{"compound": "hexagonal Ru₃AgS₃", "space_group": "P6₃/m, hexagonal", "method": "PET-MAD-S 1.6 (machine-learned potential)", "remark": "without LO-TO splitting", "maximum zone-center phonon frequency (no LO-TO splitting) [cm⁻¹]": 405}
{"compound": "Ga5P4As", "space_group": "R3m", "method": "GFN1-xTB (tight binding)", "remark": "without LO-TO splitting", "maximum zone-center phonon frequency (no LO-TO splitting) [cm⁻¹]": 341}
{"compound": "trigonal GaAlP₂", "space_group": "P3m1, trigonal", "method": "MS2", "remark": "without LO-TO splitting", "maximum zone-center phonon frequency (no LO-TO splitting) [cm⁻¹]": 450}
{"compound": "L12 PtCu₃", "method": "GGA-PBE", "remark": "without LO-TO splitting", "maximum zone-center phonon frequency (no LO-TO splitting) [cm⁻¹]": 223}